When monoclinic GeF3 (space group P2_1) is calculated with PBE0, the magnetization M is 0.00 μ_B/atom.
We ran r2SCAN+rVV10 on rhombohedral bismuth tribromide (BiBr3) (space group R-3) and found that its low-frequency dielectric constant is 11.7.
We ran r2SCAN+rVV10 on BaPtZn4 (space group P-6m2) and found that its magnetization M is 0.00 μ_B/atom.
We ran r²SCAN on Pb(SCN)Cl (space group Pnma) and found that its high-frequency dielectric constant ε_∞ is 5.04.
We ran r2SCAN, harmonic on orthorhombic RaPb2F6 (space group Immm) and found that its lowest Γ-point optical phonon frequency (r2SCAN, negative if imaginary) is 33 cm^-1, its maximum Γ-point phonon frequency ω_max (r²SCAN, no non-analytic term correction) is 311 cm^-1, its ω_min at cell-doubling q-points (r2SCAN, negative if imaginary) is 21 cm^-1, its largest-magnitude imaginary frequency in the r2SCAN phonon spectrum (shown as negative, 0 if none) is 0 cm^-1, its ω_max (r2SCAN) is 328 cm^-1 and its mean phonon wavenumber at the r²SCAN level is 154 cm^-1.
When GeS2 (space group I-42d) is calculated with r2SCAN, of the electrons alone, at long wavelengths, the refractive index (RI) is 2.306 and the n_max − n_min is 0.045. Experimentally, GeS2 (amorphous) has a refractive index of 2.2 (at 589 nm).
When monoclinic CsGaSe3 (space group P2_1/c) is calculated with r2SCAN+rVV10, the formation energy per atom is -0.94 eV per atom.
When trigonal CuZn4PS3 (space group P3m1) is calculated with r²SCAN, the minimum directional electron effective mass is 0.21 m_0, the maximum directional electron effective mass is 0.23 m_0, the electron density-of-states effective mass is 0.20 m_0, the energy of the next band above the CBM at the same k-point, relative to the CBM is 0.71 eV, the smallest splitting between the lowest and next conduction bands near the conduction band minimum is 0.62 eV and the abs(E_c↑ − E_c↓) is 0.00 eV.